transition-state theory on r²SCAN+rVV10 (no better than guessing on published processes) gives the initial uptake of RuO4 with no inhibitor on bare Ru(0001) versus α-cristobalite SiO2(101) with 4.9 single silanols per nm² (10 Pa precursor partial pressure) (remark: this method missed its lab check on sticking probabilities; first steps on ideal surfaces, not a film's selectivity; the limits are for a further step that takes 1 s or no time; this approach missed its lab check on selectivity; uptake on Ru(0001) may be too high) a lower limit of log10 of the uptake rate on Ru(0001) over that on hydroxylated cristobalite (150 °C) of 13.3, a lower limit of log10 of the uptake rate on Ru(0001) over that on hydroxylated cristobalite (250 °C) of 11.4, a lower limit of log10 of the uptake rate on Ru(0001) over that on hydroxylated cristobalite (350 °C) of 10.1, a upper limit of log10 of the uptake rate on Ru(0001) over that on hydroxylated cristobalite (150 °C) of 23.6, a upper limit of log10 of the uptake rate on Ru(0001) over that on hydroxylated cristobalite (250 °C) of 22.2 and a upper limit of log10 of the uptake rate on Ru(0001) over that on hydroxylated cristobalite (350 °C) of 21.3.